Simulation summary

Compound & Case & Functional & Remark & Isotropic ¹¹⁵In HFCC [MHz] & Principal hyperfine parameter A$_{ii}$ of ¹¹⁵In (smallest in magnitude) [MHz] & Intermediate-magnitude principal value of the ¹¹⁵In hyperfine tensor [MHz] & Principal hyperfine parameter A$_{ii}$ of ¹¹⁵In (largest in magnitude) [MHz] \\
\hline
reduced-density amorphous InGaZnO$_4$ (ρ = 4.75 g cm⁻³) & In atom (neighbours O at 1.98, 2.03, 2.09 and 2.21 Å; nearest metal Zn at 2.91 Å; 2.33 Å from the defect) at an O vacancy (charge +1; the missing O was bonded to 2 In and 1 Ga; nearest metals Ga at 1.7 Å, In at 2.0 Å, In at 2.3 Å, Ga at 3.3 Å and Zn at 3.8 Å) & LAK on r2SCAN geometries & not checked against measurements; a learned potential made the glass; the isotropic part lacks core polarization; this form is never the stable one in HSE06 & 37.0 & 28.0 & 33.0 & 49.0 \\